Simulation summary

O_i in the interface region of Al2O3 on As-terminated In0.5Ga0.5As(001), 8.6 Å into the In0.5Ga0.5As from interface 1, the upper As-terminated (001) face of In0.5Ga0.5As against Al2O3, bonded to 1 As + 1 Ga at charge 0, bonded to 2 Ga + 2 In at charge -2; TASK (remark: one site in one model; shallow levels aren't counted); thermodynamically stable charge state for all Fermi levels in the In0.5Ga0.5As gap 0.00 e